DFT results

Formula & Space group & Functional & Result \\
\hline
PbLi₂TeO₆ & #34 & DFT-r2SCAN & average net Bader charge per Li atom 0.91 e; average net Bader charge per Pb atom 2.18 e; average net Bader charge per Te atom 3.42 e; average net Bader charge per O atom -1.24 e \\
CaY3Ni14 & R3m & DFT-r2SCAN & net spin moment 0.22 μB per atom \\